Computed values

When interstitial carbon in ScSe2 (C2/m, monoclinic) is calculated with the study of a defect (r2SCAN, against HSE06's band edges), the defect formation enthalpy at mid-gap E_F under the growth conditions most favourable to the defect is 3.31 eV and the interstitial E_f at E_F = E_g/2 (elemental chemical potential) is 3.31 eV.
When arsenic-site zirconium in As16S17 (P1, triclinic) is calculated with the study of a defect (r2SCAN+rVV10, against HSE06's band edges), the defect formation enthalpy at mid-gap E_F under the growth conditions most favourable to the defect is 2.16 eV.
We ran the study of a defect (r2SCAN, against HSE06's band edges, with one trapped carrier's self-interaction removed) on P on S's site in Zn3BeS4 (R3m) and found that its defect formation enthalpy at mid-gap E_F under the growth conditions most favourable to the defect is 0.46 eV.
When bismuth-site germanium in orthorhombic dibismuth triselenide (Pnma, orthorhombic) is calculated with the study of a defect (r2SCAN+rVV10, against HSE06's band edges), the defect formation enthalpy at mid-gap E_F under the growth conditions most favourable to the defect is 0.55 eV and the formation energy of the defect on its preferred site (Fermi level at midgap, most favourable chemical potentials) is 0.54 eV.
When In on Si's site in CdZnSi2P4 (I-4) is calculated with the study of a defect (r2SCAN, against HSE06's band edges), the defect formation enthalpy at mid-gap E_F under the growth conditions most favourable to the defect is 0.49 eV.
We ran the study of a defect (r2SCAN, against HSE06's band edges) on interstitial F in Ge3SiO8 (P3221) and found that its defect formation enthalpy at mid-gap E_F under the growth conditions most favourable to the defect is 2.07 eV and its interstitial E_f at E_F = E_g/2 (elemental chemical potential) is -0.47 eV.
We ran the study of a defect (r2SCAN+rVV10, against HSE06's band edges) on tungsten-site niobium in WMo3Se8 (P-6m2, hexagonal) and found that its defect formation enthalpy at mid-gap E_F under the growth conditions most favourable to the defect is -0.26 eV.
We ran the study of a defect (r2SCAN, against HSE06's band edges) on interstitial zinc in Sr6Si2O (P21/c, monoclinic) and found that its defect formation enthalpy at mid-gap E_F under the growth conditions most favourable to the defect is 1.09 eV and its interstitial E_f at E_F = E_g/2 (elemental chemical potential) is 0.69 eV.
When sulfur-site phosphorus in Cu2CdGeSe2S2 (C2, monoclinic) is calculated with the study of a defect (r2SCAN, against HSE06's band edges), the defect formation enthalpy at mid-gap E_F under the growth conditions most favourable to the defect is 0.91 eV.
When magnesium-site copper in MgBe2S3 (Cc, monoclinic) is calculated with the study of a defect (r2SCAN, against HSE06's band edges), the defect formation enthalpy at mid-gap E_F under the growth conditions most favourable to the defect is -0.08 eV.
When a lanthanum self-interstitial in LaSeS (P21/c, monoclinic) is calculated with the study of a defect (r2SCAN, against HSE06's band edges), the defect formation enthalpy at mid-gap E_F under the growth conditions most favourable to the defect is 6.99 eV and the interstitial E_f at E_F = E_g/2 (elemental chemical potential) is 1.43 eV.
When interstitial sodium in InGa2AlO6 (C2/c, monoclinic) is calculated with the study of a defect (r2SCAN, against HSE06's band edges), the defect formation enthalpy at mid-gap E_F under the growth conditions most favourable to the defect is 1.27 eV and the interstitial E_f at E_F = E_g/2 (elemental chemical potential) is -0.21 eV.
We ran the study of a defect (r2SCAN, against HSE06's band edges) on interstitial N in YTa3N6 (P21/m) and found that its defect formation enthalpy at mid-gap E_F under the growth conditions most favourable to the defect is 2.65 eV and its interstitial E_f at E_F = E_g/2 (elemental chemical potential) is 2.65 eV.
We ran the study of a defect (r2SCAN, against HSE06's band edges) on interstitial nitrogen in calcium metagermanate perovskite (Pnma, orthorhombic) and found that its defect formation enthalpy at mid-gap E_F under the growth conditions most favourable to the defect is 6.50 eV and its interstitial E_f at E_F = E_g/2 (elemental chemical potential) is 5.47 eV.
When interstitial sodium in rhombohedral BiAlO3 (R3c, rhombohedral) is calculated with the study of a defect (r2SCAN, against HSE06's band edges, with one trapped carrier's self-interaction removed), the defect formation enthalpy at mid-gap E_F under the growth conditions most favourable to the defect is 3.67 eV and the interstitial E_f at E_F = E_g/2 (elemental chemical potential) is 1.86 eV.
When an oxygen-on-tantalum antisite in thoreaulite (SnTa2O6) is calculated with the study of a defect (r2SCAN, against HSE06's band edges, with one trapped carrier's self-interaction removed), the defect formation enthalpy at mid-gap E_F under the growth conditions most favourable to the defect is 7.99 eV and the formation energy of the defect on its preferred site (Fermi level at midgap, most favourable chemical potentials) is 7.99 eV.